DFT results

## Janus SnSSe, [11-20] axis strained uniaxially by +2%
DD-r²SCANH results
theoretical lowest direct bandgap: 2.240 eV

## monoclinic SbS2 in C2/m, +1% equibiaxial strain in (001)
DD-r²SCANH results
theoretical lowest direct bandgap: 1.397 eV